Calculated properties

Within DFT (r2SCAN), monoclinic BaBiO3 in C2/m is found to have a calculated least direct gap of 1.27 eV.
CuScSe2 in C2/m was studied in hybrid DFT (HSE06), where its calculated least direct gap equals 1.56 eV and its calculated band gap with spin-orbit coupling equals 1.38 eV.
MnSn2O6 in P42/mnm was studied in hybrid DFT (HSE06), where its calculated least direct gap equals 2.98 eV.
Within r2SCAN+rVV10, ordered Cd0.5Zn0.5GeAs2 in I-4 is found to have a calculated least direct gap of 0.38 eV.
sinoite (Si2ON2) was studied in hybrid DFT (HSE06), where its calculated least direct gap equals 6.63 eV.
In experiments on Ge0.5Si0.5 (alloy, amorphous), the optical gap is 1.43 eV (film, hydrogenated a-Si,Ge:H, about 50 at.% Ge, magnetron sputtered, Tauc plot). Within hybrid DFT (HSE06), zinc-blende Ge0.5Si0.5 in F-43m is found to have a calculated least direct gap of 2.62 eV and a calculated band gap with spin-orbit coupling of 1.02 eV.
Within hybrid DFT (HSE06), ordered MgSe0.5S0.5 in P-4m2 is found to have a calculated least direct gap of 3.81 eV, a density of 2.71 g/cm³ and an energy above competing phases of 22 meV/atom.
Sr3GdRhO6 in R-3c was studied in hybrid DFT (HSE06), where its calculated least direct gap equals 4.03 eV and its calculated band gap with spin-orbit coupling equals 3.90 eV.